{"formula": "HfW4C5", "sg": "P63/mmc", "xc": "r²SCAN", "formation energy [eV/atom]": -0.31}
{"formula": "Mn5As2Se2", "sg": "P-4m2", "xc": "r²SCAN", "formation energy [eV/atom]": -0.62}
{"formula": "SnIrS", "sg": "P21/c", "xc": "r2SCAN+rVV10", "formation energy [eV/atom]": -0.53}
{"formula": "EuBeF4", "sg": "I41/a", "xc": "r2SCAN+rVV10", "formation energy [eV/atom]": -3.88}
{"formula": "vanadium tetrafluoride (VF4)", "sg": "Fdd2", "xc": "r2SCAN+U+rVV10", "formation energy [eV/atom]": -2.97, "lab value": "VF4 (hexagonal): formation enthalpy -1403.3 kJ/mol (298 K)"}
{"formula": "BaCuSeF", "sg": "Cmme", "xc": "HSE06", "formation energy [eV/atom]": -2.19}
{"formula": "LiLaSnP2", "sg": "P21/c", "xc": "r²SCAN", "formation energy [eV/atom]": -0.96}
{"formula": "pyrite-type MgSe2", "sg": "Pa-3", "xc": "r²SCAN", "formation energy [eV/atom]": -0.99}
{"formula": "Ni2TaTe2S", "sg": "P21/m", "xc": "r2SCAN+rVV10", "formation energy [eV/atom]": -0.51}
{"formula": "HfFeRu4Ge2", "sg": "P4/mmm", "xc": "r2SCAN+rVV10", "formation energy [eV/atom]": -0.47}
{"formula": "Sb3O4F", "sg": "P2/c", "xc": "r2SCAN+rVV10", "formation energy [eV/atom]": -1.62}
{"formula": "BaGaSiH", "sg": "P63/mmc", "xc": "r²SCAN", "formation energy [eV/atom]": -0.51}
{"formula": "Nb2Ru3Ge2", "sg": "R3m", "xc": "PBE", "formation energy [eV/atom]": -0.39}
{"formula": "Si3P4S12", "sg": "I-43d", "xc": "r2SCANh", "formation energy [eV/atom]": -0.43}
{"formula": "Li2SmErTe4", "sg": "R-3m", "xc": "optB86b-vdW", "formation energy [eV/atom]": -1.31}
{"formula": "Ba4Cu2HgZnO8", "sg": "I4/mmm", "xc": "r²SCAN", "formation energy [eV/atom]": -1.82}